DFT results

formula  case  method  remark  result
a-SiO2/a-InGaZnO4 stack  O atom (bonded to 1 H at 1.01 Å, 2 In at 2.12 to 2.19 Å and 1 W at 2.37 Å; bonded to the added H and W; 6.0 Å into the amorphous InGaZnO4 from the other interface) at W on Ga's site with added H (charge +3; spin moment 1 μB; 6.8 Å into the amorphous InGaZnO4 from the interface) in a stack  PBEsol ΔSCF on HSE06 geometries  atoms' shifts narrowly missed their lab check; one small model of the interface; the mean of any spin-split line; includes a wider rearrangement of the stack; an unsure alignment  O 1s BE shift (reference: mean peak position inside the amorphous InGaZnO4, defect absent) 1.68 eV
Al2O3-covered 4H-SiC(0001)  O atom (bonded to 1 Si at 1.67 Å and 1 Al at 1.77 Å with an angle of 127°; 2.3 Å from the defect's centre; 0.9 Å into the amorphous Al2O3 from the interface at the Si face (0001) of 4H-SiC) at an O vacancy (charge +2; 2.9 Å into the amorphous Al2O3 from the interface at the Si face (0001) of 4H-SiC) in a stack  PBEsol ΔSCF on HSE06 geometries  atoms' shifts narrowly missed their lab check; one small model of the interface; includes a wider rearrangement of the stack; atoms move off their sites  ΔEB(O 1s) relative to the same atom in the defect-free system -0.34 eV; initial-state O 1s binding energy shift relative to the same atom in the defect-free structure -0.17 eV; final-state component of the O 1s CLS vs. the same atom in the defect-free cell -0.17 eV
a-GaZnO (Ga:Zn = 2:1)  O atom (neighbours Ga at 1.88 Å (which has 4 O), Ga at 1.90 Å (4 O), Ga at 1.92 Å (5 O)), quenched sample no. 6, free of defects  LAK ΔSCF on r2SCAN geometries  not checked against measurements; a learned potential made the glass  O 1s core-level shift (CLS) from the mean O binding energy in the pristine film 0.60 eV
a-Al2O3/a-InGaZnO4 stack  O atom (bonded to 3 Al at 1.77 to 1.97 Å; 4.0 Å into the amorphous Al2O3 from the interface) in a stack  r2SCAN ΔSCF on HSE06 geometries  atoms' shifts narrowly missed their lab check; one small model of the interface  ΔEB(O 1s) referenced to the average line position inside the a-Al2O3 layer 0.54 eV
Al2O3 on Si(001)  O atom (bonded to 3 Al at 1.83 to 1.85 Å; 2.3 Å from the defect's centre; 2.7 Å into the amorphous Al2O3 from the interface) at an O vacancy (charge 0; 2.8 Å into the amorphous Al2O3 from the interface) in a stack  r2SCAN ΔSCF on HSE06 geometries  atoms' shifts narrowly missed their lab check; one small model of the interface  ΔEB(O 1s) relative to the same atom in the defect-free system 0.21 eV
monoclinic hafnium oxide  sulfur atom occupying an oxygen lattice site complexed with a strontium atom occupying a hafnium lattice site (S_O–Sr_Hf), charge +2, on the O site with 3 Hf at 2.04 to 2.14 Å, atom: O with 1 S at 1.65 Å, 2 Hf at 2.10 to 2.39 Å and 1 Sr at 2.44 Å, 1.6 Å from the defect  HSE06 ΔSCF on r2SCAN geometries  such values missed their lab check  O 1s XPS chemical shift vs. the equivalent site in the defect-free crystal 2.43 eV; O 1s core-level binding energy shift relative to the average over O sites in the perfect crystal 2.17 eV
Si4O5N2/Si(001)  added O atom (bonded to 2 Si at 1.59 to 1.65 Å with an angle of 120°; 0.5 Å into the Si from the interface) at interstitial O (charge 0; 0.5 Å into the Si from the interface) in a stack  PBEsol ΔSCF on HSE06 geometries  atoms' shifts narrowly missed their lab check; one small model of the interface; includes this model's interface dipole  O 1s BE shift (reference: mean peak position inside the amorphous Si4O5N2, defect absent) -0.82 eV; O 1s initial-state shift with respect to the average binding energy in the interior of the amorphous Si4O5N2 without the defect -0.16 eV; core-hole relaxation contribution to the O 1s chemical shift vs. the defect-free a-Si4O5N2 interior average -0.66 eV
a-GaZnO (Ga:Zn = 5:1)  O atom (neighbours Ga at 1.88 Å (which has 4 O), Ga at 1.94 Å (3 O), Ga at 1.94 Å (5 O), Zn at 2.47 Å (5 O); 2.66 Å from the defect) at interstitial H (charge -1; as H on metal; nearest metals Ga at 1.5 Å, Zn at 2.1 Å, Ga at 2.5 Å, Ga at 2.8 Å and Ga at 2.9 Å)  HSE06 ΔSCF on r2SCAN geometries  not checked against measurements; a learned potential made the glass; usually not the lowest form at this charge; without the cell's charged background, about 0.2 eV higher per unit of positive charge  O 1s core-level shift (CLS) from the mean O binding energy in the pristine film 0.22 eV
SiO2 on Si0.5Ge0.5(001) biaxially strained to the Si lattice constant  O atom (bonded to 2 Si at 1.61 to 1.65 Å with an angle of 125°; 2.4 Å from the defect's centre; 3.6 Å into the amorphous SiO2 from the interface) at interstitial H (charge -1; 2.0 Å into the amorphous SiO2 from the interface) in a stack  PBEsol ΔSCF on HSE06 geometries  atoms' shifts narrowly missed their lab check; one small model of the interface; the alloy is an ordered stand-in  O 1s BE shift (reference: mean peak position inside the amorphous SiO2, defect absent) -0.98 eV; O 1s initial-state shift with respect to the average binding energy in the interior of the amorphous SiO2 without the defect -0.63 eV; core-hole relaxation contribution to the O 1s chemical shift vs. the defect-free a-SiO2 interior average -0.35 eV
rhombohedral lanthanum aluminate  calcium atom occupying a lanthanum lattice site complexed with hydrogen in an interstitial position (Ca_La–H_i), charge 0, atom: O with 1 H at 0.99 Å, 2 Al at 1.95 to 2.05 Å and 3 La at 2.55 to 2.94 Å, 1.0 Å from the defect  r2SCAN ΔSCF  such values missed their lab check  EB(O 1s) − EB(O 1s, perfect crystal) 2.24 eV; initial-state contribution to the O 1s core-level shift relative to the perfect crystal 1.69 eV; final-state term of the O 1s CLS (referenced to the defect-free bulk) 0.55 eV
amorphous In-Ga-Zn-O (In:Ga:Zn = 1:3:6)  O atom (neighbours Ga at 1.84 Å (which has 4 O), Zn at 1.87 Å (4 O), Ga at 1.95 Å (3 O); 3.39 Å from the defect) at an O vacancy holding one H (charge -1; as H on metal; the missing O was bonded to 1 Ga and 3 Zn; nearest metals Zn at 1.9 Å, Zn at 2.0 Å, Ga at 2.1 Å, Zn at 2.7 Å and Ga at 2.8 Å)  r2SCAN ΔSCF  not checked against measurements; a learned potential made the glass; metals trap two of the electrons, and in HSE06 such forms are almost never as stable as charge +1; without the cell's charged background, about 0.2 eV higher per unit of positive charge  O 1s core-level shift (CLS) from the mean O binding energy in the pristine film -0.11 eV
amorphous HfO2 on amorphous Al2O3  O atom (bonded to 2 Al at 1.75 to 1.76 Å and 1 Hf at 2.11 Å; 2.4 Å from the defect's centre; 0.9 Å into the amorphous Al2O3 from the interface) at interstitial H (charge -1; 0.2 Å into the amorphous HfO2 from the interface) in a stack  PBEsol ΔSCF on HSE06 geometries  atoms' shifts narrowly missed their lab check; one small model of the interface; includes a wider rearrangement of the stack  O 1s BE shift (reference: mean peak position inside the amorphous Al2O3, defect absent) 0.12 eV; O 1s initial-state shift with respect to the average binding energy in the interior of the amorphous Al2O3 without the defect 0.21 eV; core-hole relaxation contribution to the O 1s chemical shift vs. the defect-free a-Al2O3 interior average -0.09 eV
a-InZnO (In:Zn = 5:1)  O atom (neighbours In at 2.11 Å (which has 5 O), In at 2.14 Å (5 O), In at 2.20 Å (5 O); 3.22 Å from the defect) at an O vacancy (charge +2; the missing O was bonded to 3 In; nearest metals In at 2.3 Å, In at 2.5 Å, In at 3.0 Å, In at 3.6 Å and In at 3.7 Å)  LAK ΔSCF on r2SCAN geometries  not checked against measurements; a learned potential made the glass; includes a lasting rearrangement of the glass; without the cell's charged background, about 0.2 eV higher per unit of positive charge  O 1s core-level shift (CLS) from the mean O binding energy in the pristine film -0.07 eV
GeO2 on Ge(001)  O atom (bonded to 2 Ge at 1.69 to 1.88 Å with an angle of 122°; 1.9 Å from the defect's centre; 5.3 Å into the amorphous GeO2 from the interface) at a Ge dangling bond (backed by three O) (charge -1; 3.4 Å into the amorphous GeO2 from the interface) in a stack  r2SCAN ΔSCF on HSE06 geometries  atoms' shifts narrowly missed their lab check; one small model of the interface  O 1s BE shift (reference: mean peak position inside the amorphous GeO2, defect absent) -2.05 eV